Calculations on aluminum arsenide (AlAs) [F-43m] (pure shear stress on the (001) plane in the [110] direction) with r2SCAN yield a distance between the Al-As neighbours that the load stretches most (at 38.5% shear strain) of 2.925 Å.